Calculated properties

Ta$_{4}$N$_{5}$ (No. 87), Fe incorporated on the N sublattice (Fe$_\text{N}$), lowest-energy inequivalent site, rich limits bounded by the elemental phases or spontaneous vacancy formation, competing compounds not considered by RPBE on r2SCAN geometries (remark: not checked against measurements) → solution energy (Ta-rich, Fe from bulk Fe) 1.26 eV, solution energy (N-rich, Fe from bulk Fe) 2.67 eV
Nb$_{4}$N$_{3}$ (No. 139), Pt incorporated on the Nb sublattice (Pt$_\text{Nb}$), lowest-energy inequivalent site, rich limits bounded by the elemental phases or spontaneous vacancy formation, competing compounds not considered by RPBE on r2SCAN geometries (remark: not checked against measurements) → solution energy (Nb-rich, Pt from bulk Pt) 2.63 eV, solution energy (N-rich, Pt from bulk Pt) 1.26 eV
TaB$_{2}$ (No. 191), Fe incorporated on the Ta sublattice (Fe$_\text{Ta}$) by DFT (r2SCAN) (remark: not checked against measurements; the ideal crystal is unstable in this method) → solution energy (against bulk Fe and bulk Ta) 1.53 eV
single interstitial Ag atom in a-Zn$_{2}$SiO$_{4}$, net charge +2, Fermi energy at midgap, cell average over ground-state sites by DD-PBE0 on r2SCAN geometries (remark: not checked against measurements; a learned potential made the glass) → solution energy (against a free Ag atom) -0.69 eV
ZrB2 (P6/mmm), interstitial Nb by RPBE on r2SCAN geometries (remark: not checked against measurements; may not be converged with the cell's size; it pushes an atom of B off its site) → solution energy (against bulk Nb) 12.79 eV
TaSi$_{2}$ (No. 180), Be interstitial (Be$_\text{i}$) by RPBE on r2SCAN geometries (remark: not checked against measurements) → solution energy (against bulk Be) 1.72 eV
single interstitial Co atom in a-Al$_{3}$O$_{3}$N, net charge -1, Fermi energy at midgap, cell average over ground-state sites by DFT (r2SCAN) (remark: not checked against measurements; a learned potential made the glass) → solution energy (against bulk Co) 4.34 eV, solution energy (against a free Co atom) -0.28 eV
AuAl$_{2}$ (No. 225), Y incorporated on the Al sublattice (Y$_\text{Al}$), rich limits from the elemental reference phases or the onset of spontaneous vacancy formation, neglecting secondary compound phases by DFT (r2SCAN) (remark: not checked against measurements; may not be converged with the cell's size) → solution energy (Au-rich, Y from bulk Y) -0.23 eV, solution energy (Al-rich, Y from bulk Y) 0.50 eV